Crystal  Symmetry  System  Functional  Remark  Substitution energy [eV]
Al3In3NP5  P3m1  Fe replacing Al (site 1 of 3), on 1 of 9 sublattice sites  MS-B86bl  doubtful: the cell isn't fully relaxed  2.54
rock-salt HfC  Fm-3m  Sb replacing Hf, on 1 of 16 sublattice sites  TM  doubtful: it includes the strain energy of another functional's geometry  6.19
Ga4Al3Sb7  R3  Ge substituting for Ga (site 2 of 2), 1 in 8  r2SCAN  -  1.40
Ga5PdLa  P4/mmm  Sr replacing La, on 1 of 4 sublattice sites  r2SCAN+SOC  doubtful: it includes the strain energy of another functional's geometry  1.13
Al6C3N2  R-3m  Mn replacing Al (next to 1 C and 3 N), on 1 of 24 sublattice sites  r2SCAN+rVV10  -  2.04
WPdP2  P6_3/mmc  As replacing P, on 1 of 16 sublattice sites  HSE06  -  0.56
CdAg2SiS2Se2  C2  As replacing Se, on 1 of 8 sublattice sites  r2SCAN+D3(BJ)  -  1.57
cubic MnCsCl3  -  Bi replacing Mn, on 1 of 8 sublattice sites  r2SCAN  doubtful  3.58
Nb2Fe3Co  R-3m  Au substituting for Co, 1 in 4  r2SCAN  -  0.86
Ta4TiC5  R-3m  Hf substituting for Ta (site 2 of 2), 1 in 16  N12  doubtful: it includes the strain energy of another functional's geometry  -0.74
GaAl3B2P6  C2  Ge substituting for P (next to 2 Al and 2 B), 1 in 18  HSE06  doubtful: it includes the strain energy of another functional's geometry  1.87
Hg4CdTe5  Cm  Ga replacing Hg (site 2 of 2), on 1 of 12 sublattice sites  GAM  doubtful: it includes the strain energy of another functional's geometry  -0.31
hexagonal Nb5Si3  -  Na replacing Nb (8-fold site), on 1 of 20 sublattice sites  rev-vdW-DF2  doubtful: it includes the strain energy of another functional's geometry  2.93
B2 RuSi  -  Rh replacing Si, on 1 of 16 sublattice sites  PBEsol  -  2.40
ZnMg2O3  P4_2/mmc  Cd replacing Zn, on 1 of 8 sublattice sites  LDA  doubtful: it includes the strain energy of another functional's geometry  1.16
KICl2  P6_3/mmc  Ba replacing K, on 1 of 8 sublattice sites  SCAN+rVV10  doubtful: it includes the strain energy of another functional's geometry  -1.34